monoclinic ZnMgCd4Se5Te (Cm) by r²SCAN+SOC -> V/N 28.4 Å³/atom
V3Mo2 (R-3m) by SCAN -> DOS within ~0.2 eV of EF 0.806 states/eV per atom
Heusler InNi2Mg by r²SCAN+rVV10 -> V/N 14.2 Å³/atom
tetragonal AgLaMgCa (P4mm) by r2SCAN (remark: doubtful) -> average Fermi velocity 3.391 10⁵ m/s
cubic NiCu3 (Fm-3m) by OFR2 -> formation energy from the elements 0.05 eV/atom
tetragonal Mo5Lu (P4/mmm), +1% uniaxial strain along [100] by PBEsol -> wavenumber of the lowest-lying optical phonon at the Brillouin zone centre (negative if imaginary) 70.31 1/cm
LaTe2 (C2/m) by PBEsol (remark: without LO-TO splitting) -> highest Γ-point phonon frequency 150 1/cm
tetragonal CdZnO2 (P4/mmm), +1.2% uniaxial strain along [001] by MACE-MPA-0 (machine-learned potential) -> E_strain 0.670 meV/atom, uniaxial stress (+ tensile, − compressive) 1.458 GPa